Calculated properties

At the HSE06 level, N in an interstitial position (N<sub>i</sub>) in hexagonal La<sub>2</sub>O<sub>3</sub> (remark: the guest may have taken a host atom's site) shows a distance from the N atom to its nearest neighbour, La (charge -3) of 2.66 Å.